DFT results

- CoAl(110)–NbN(001) (rock salt type) interface: r2SCAN+rVV10 work of interfacial separation per unit area 2.55 J/m^2, W_adh (upper limit 2 × metal surface energy) 2.55 J/m^2, contact angle θ 93 deg, separation between the metal and substrate slabs 2.11 Å
- Ir(111)–HfO2(001) (baddeleyite structure) interface: r2SCAN+rVV10 (remark: this method failed a lab check: a work of adhesion's change between two substrates) work of interfacial separation per unit area 1.48 J/m^2, W_adh (upper limit 2 × metal surface energy) 1.48 J/m^2, contact angle θ 119 deg